Computed values

monoclinic hafnium oxide was studied in r2SCAN meta-GGA, where its shortest interatomic distance involving Hf equals 2.033 angstrom.